First-principles data

When CaRhZn2 intermetallic (Pnma, No. 62) is calculated with r2SCAN, the bulk elastic modulus is 63 GPa. We ran r2SCAN on a (110) slab of lanthanum indium oxide La3In5O12 (Ia-3d, No. 230) and found that its surface formation energy is 1.51 J/m^2. We ran RPBE on ordered CuGa0.5Al0.5O2 (10-10) (P-3m1, No. 164) and found that its energy of nitrogen adsorption with the revised Perdew–Burke–Ernzerhof (RPBE) functional is 3.17 eV. When Ni4Sb3Te5 (R3, No. 146) is calculated with r²SCAN+rVV10, the bulk elastic modulus is 89 GPa. When the (11-1) surface of Be2Sn2AsP3 (C2) is calculated with r2SCAN, the surface formation energy is 0.94 J/m^2. We ran r2SCAN on the (100) surface of Ba4Pd3 (I-43d) (remark: perhaps lowered by a distortion) and found that its surface formation energy is 0.51 J/m^2. When LiPd2Sb2 (C2/m) is calculated with r2SCAN, the atomic volume is 19.6 A^3/atom. We ran r2SCAN on YIn2Te4 (R-3m) and found that its modulus of elasticity in shear is 8 GPa and its elastic modulus is 21 GPa. We ran r2SCAN on a (10-12) slab of LaMg2Cu9 intermetallic (P63/mmc, No. 194) and found that its surface formation energy is 1.40 J/m^2. When a (010) slab of scandium vanadium oxide ScV2O6 (P21/m, No. 11) (on: cation) is calculated with r²SCAN+U, the adsorption energy of CO at a cation site is -0.35 eV, the adsorption energy of H2O at a cation site is -0.92 eV and the adsorption energy difference (CO minus H2O) at a metal or metalloid cation site is 0.57 eV. We ran r2SCAN on the (100) surface of ZnCr2O4 (Fd-3m) (remark: on (100), with the saddle 0.17 eV below the gas) and found that its r2SCAN E_act for surface dissociation of NH3 (gas-phase initial state) is 0.00 eV. When the (10-13) surface of Mn2Fe3Al4 (P-3m1) is calculated with r2SCAN, the surface formation energy is 1.71 J/m^2.